gaseous AlF3, name: aluminium trifluoride by binary-encounter-Bethe (BEB) theory on Hartree-Fock orbitals with an ωB97M-V threshold (remark: not checked against measurements; its ionization threshold is unsure) => total ionization cross section at an incident electron energy of 200 eV 4.54 Å², total ionization cross section at an incident electron energy of 500 eV 3.03 Å², total ionization cross section at an incident electron energy of 1000 eV 1.94 Å²
thermal ALD cycle MoOF4/purge/HI/purge/H2/purge for Mo growth on Mo(110), doses: 10 Pa for 2 s then 100 Pa for 10 s then 100 Pa for 10 s, with 5 s purges by a mean-field microkinetic model on rev-vdW-DF2 (worse than guessing on published processes) (remark: this model missed its lab check; saturation is unsure, as dense layers rebuild the surface; no growth of Mo; that may be false, as this functional puts deposition too far uphill) => net growth per cycle (GPC) of Mo at 200 °C 0.00 atoms/nm²
hexafluoroacetylacetone (enol) adsorbed on hydroxylated wurtzite ZnO(10-10), with 3.0 terminal OH, 3.0 bridging OH and 3.0 H2O per nm², coverage 0.75 per nm², reacted: split into C5HO2F6 (on Zn) and H (on O), 1 O-H bond opened by r2SCAN+rVV10 (remark: not checked against measurements; other products may be lower) => ΔE_ads, reactive, from the gas phase (exothermic < 0) -1.39 eV
3C-SiC [F-43m], Al on C's site, charge +3, 2 unpaired electrons, Al relaxed off the site, like an interstitial beside a vacancy, no free-carrier scattering, 1e20 defects/cm³ by r2SCAN + T-matrix and Boltzmann transport (remark: this method missed its lab check on dopants that give free carriers; the defect's scattering is probably a little low; leaves out scattering by the defect's spin or reorientation; may not be converged in the phonon mesh) => phonon thermal conductivity at 300 K with mean free paths limited to 20 nm by boundary scattering 25.0 W m⁻¹ K⁻¹, phonon thermal conductivity at 300 K with mean free paths limited to 100 nm by boundary scattering 47.0 W m⁻¹ K⁻¹, phonon thermal conductivity at 300 K with mean free paths limited to 1000 nm by boundary scattering 73.4 W m⁻¹ K⁻¹
amorphous In-Ga-Zn oxide (In:Ga:Zn = 2:3:1), O atom (bonded to 1 In and 2 Ga; to 2 In and 2 Ga without the defect; 2.32 Å from the defect) at an O vacancy holding one H (charge -1; as H on metal; the missing O was bonded to 2 In and 1 Ga; nearest metals Ga at 1.8 Å, In at 2.2 Å, In at 2.2 Å, Ga at 3.4 Å and In at 3.5 Å) by r²SCAN (remark: not checked against measurements; a learned potential made the glass; it may ionize in a larger cell; metals trap two of the electrons, and in HSE06 such forms are almost never as stable as charge +1; includes a lasting rearrangement of the glass; without the cell's charged background, about 0.2 eV higher per unit of positive charge; with the core hole its sign may differ) => ΔE_B(O 1s, initial state) with respect to the pristine-film O average -0.54 eV, initial-state ΔBE(O 1s) vs. the same atom without the defect -0.29 eV
amorphous Al2O3 with 7.2 OH per nm², reaction O-H* + SiMe2Cl2 → O-SiMe2Cl* + HCl (SiMe2Cl2 = dichlorodimethylsilane), 1.11 nm² cell by r2SCAN+rVV10 (remark: one patch of a glass that a learned potential made; the slab has a lower form) => r(Si–O) for the bond formed, product structure 1.59 Å
amorphous SiO2 film surface with an areal OH density of 4.1/nm², (1-ethyl-1,4-cyclohexadiene)(ethylbenzene)ruthenium adsorbed on a full inhibitor layer of (dimethylamino)trimethylsilane (bound by SiMe3(NMe2) + H* → SiC3H9* + C2H7N; 2.8 per nm²), 1.45 nm² slab cell, gas phase at 10 Pa by transition-state theory on optB88-vdW//r2SCAN+rVV10 (remark: not checked against measurements; crowded by its periodic images; one patch of a glass that a learned potential made; the slab has a lower form; with estimated vibrations) => log10(equilibrium coverage) of the molecularly adsorbed species at 250 °C, as a fraction of sites and with reactions neglected -7.3
diamond cubic Si [Fd-3m], N on Si's site next to Zn on Si's site, charge -1, C3v symmetry, local vibrational mode: the only one, 2-fold degenerate by HSE06 at r2SCAN's lattice => vibrational wavenumber in the harmonic approximation using a cell with 64 sites and a single k point 643 cm^-1
monoclinic HfO2 [P21/c], W on Hf's site, charge -2, spin 1, about C1 symmetry, nucleus: O with 3 Hf at 2.06 to 2.13 Å, 2.8 Å from the atom with the most spin by HSE (remark: this charge is never the stable one) => N_p↑ − N_p↓ in the atom's PAW sphere 0.011 electrons
clean Si(001)-(2×1) under −3.0% biaxial strain, reaction Pb (adatom) + Si (top layer) → Pb (top layer) + Si (adatom) (an adatom's exchange into the top layer), lateral cell area of 2.22 nm² by transition-state theory on rev-vdW-DF2//r2SCAN+rVV10 (remark: not checked against measurements; a structure isn't fully relaxed) => log10 of the rate coefficient for crossing the barrier, in s⁻¹, at 400 °C 2.7, log10 of the rate coefficient for crossing the barrier, in s⁻¹, at 600 °C 5.1, log10 of the rate coefficient for crossing the barrier, in s⁻¹, at 800 °C 6.5, log10 of the rate coefficient for crossing the barrier, in s⁻¹, at 1000 °C 7.5
amorphous InGaZnO4 of low density (5.24 g/cm³), In atom (neighbours O at 2.08, 2.09, 2.21 and 2.31 Å; H at 1.80 Å; nearest metal Zn at 3.15 Å; 1.8 Å from the defect) at an O vacancy holding one H (charge +1; as H on metal; the missing O was bonded to 2 In and 2 Zn; nearest metals In at 2.2 Å, Zn at 2.3 Å, Zn at 3.2 Å, In at 3.3 Å and Ga at 3.5 Å) by HSE06 on r2SCAN geometries (remark: such values missed their lab check, which had only other elements; a learned potential made the glass; includes a lasting rearrangement of the glass) => ¹¹⁵In quadrupolar coupling constant C_Q -333 MHz, electric-field-gradient (EFG) asymmetry η 0.41
GaPtZr [P-62c], at the r2SCAN equilibrium geometry by r2SCAN+SOC + Boltzmann transport with a constant relaxation time (remark: the same calculation in r2SCAN missed its lab check on Hall coefficients for a constant mean free path; so anisotropic that a polycrystal's value can lie far from the mean) => normal Hall coefficient at 295 K (low field along a, negative for n-type conduction) -15.6 ×10⁻¹⁰ m³/C, ordinary Hall resistivity per unit field ρ_H/B at 295 K for weak B along c (negative for electron-like conduction) 9.88 ×10⁻¹⁰ m³/C, ordinary R_H at 295 K (low-field limit, directional average, negative if electron-like) -7.08 ×10⁻¹⁰ m³/C
(0001) face of ruthenium with 25% of its hcp hollows filled by oxygen in a 2×2 superstructure, C atom (bonded to O and Ru, and to 3 Ru of the surface; one of 3 alike) of intact adsorbed tricarbonyl(2,3-dimethylbutadiene)ruthenium, θ = 0.99 nm⁻² by PBEsol ΔSCF on r2SCAN+rVV10 geometries (remark: its lab check passed, but had no case like this; at best metastable, as a reacted form is lower) => binding energy of the C 1s photoemission line (zero at the Fermi level, calibrated using one measured line) 285.65 eV
W_Si in free-standing monolayer WSi2N4 by rev-vdW-DF2 => equilibrium charge state at midgap 0.00 e
bare Ir(111), Si atom (in C4H10NSi; bonded to N, and to 3 Ir of the surface) of reacted SiH3(NEt2) (split into C4H10NSi (on Ir) and 3 × H (on Ir)), coverage 0.98 per nm² by RPBE ΔSCF on r2SCAN+rVV10 geometries (remark: not checked against measurements; other products may be lower) => core-level Si 2p3/2 binding-energy shift (relative to Si bonded to 3 H and N in gaseous SiH3(NEt2), after adding the adsorbate-free surface's work function) -1.36 eV
the reaction (Cp)* → CHCHCHCHCH* on Al/Rh-terminated RhAl(110) by rev-vdW-DF2 => breaking C–C bond length in the transition state 2.14 Å, ν‡ (magnitude of the imaginary frequency, fixed slab) 431 cm^-1, net Bader charge on the adsorbate in the activated complex -1.03 e, ΔZPE‡ (forward) -0.10 eV